Simulation summary

When NbSbO5 (P4/nmm, tetragonal) is calculated with r2SCAN, the G_Hill is 42.67 GPa, the E_VRH is 112.2 GPa, the C11 is 183.4 GPa, the C12 is 97.59 GPa and the C13 is 62.89 GPa.
When SrBiF6 (R-3m) (at 8 GPa) is calculated with SCAN, the average DOS within approximately ±0.2 eV of the Fermi level is 0.330 states/eV per atom.